O-terminated TiN(111) (1 ML of O on the sites of the next N layer, with H on one third of the O atoms), surface Ti atom (bonded to 6 N; 3.6 Å below the surface's top heavy atom; one of 12 alike)
functional: RPBE ΔSCF on r2SCAN+rVV10 geometries
remark: its lab check passed, but had no case like this; an idealized termination; its calibration, in a metal, may not carry over
Ti 2p3/2 core-level binding energy relative to EF (calibrated against one experimental peak): 454.65 eV

gas-phase reaction Cr(CO)5(OH2) → Cr(CO)4(OH2) + CO
functional: a collision-limit estimate on PBE0-D3(BJ)
remark: not checked against measurements; a structure keeps a stray imaginary mode
upper bound on log10(k∞/s⁻¹) at 200 °C: 1.6
upper bound on log10(k∞/s⁻¹) at 300 °C: 4.4
upper bound on log10(k∞/s⁻¹) at 400 °C: 6.4

(Zn, Hf)-codoped w-GaN with Zn on 16.7% and Hf on 16.7% of cation sites, stress-free, Ga32Zn8Hf8N48 SQS supercell, one configuration, monodomain
functional: r2SCAN+rVV10
clamped-ion piezoelectric stress constant e33: -0.90 C/m2
internal-relaxation part of the piezoelectric stress coefficient e33: 2.51 C/m2
clamped-ion elastic constant C33: 407 GPa

SiO2/Si(001) (model 3), Si atom (bonded to 3 Si at 2.35 to 2.42 Å; 2.0 Å from the defect's centre; 3.9 Å into the Si from the interface) at a Si vacancy (charge 0; 4.8 Å into the Si from the interface) in a stack
functional: HSE06 ΔSCF
remark: atoms' shifts narrowly missed their lab check; one small model of the interface; the frozen core made Si's shifts 12% too large in test molecules
Si 2p core-level shift relative to the same atom in the defect-free structure: 0.42 eV